First-principles data

Cu (Fm-3m), cleavage through a sheet of Sb on Cu sites in the (100) plane, 3.92 Sb per nm² or 1 per 4 primitive cells of the plane, neutral cell, cut between atomic planes 1.79 Å apart by RPBE on rescaled r2SCAN geometries (remark: not checked against measurements) → change in unrelaxed cleavage energy per Sb atom with respect to the pristine crystal -1.13 eV, peak cohesive stress in unrelaxed cleavage, approximated by the stress at r2SCAN's peak-stress opening 14.1 GPa, peak traction change Δσ_max/σ_max,0 relative to the pure crystal (estimated at the r²SCAN peak opening) -22.6 %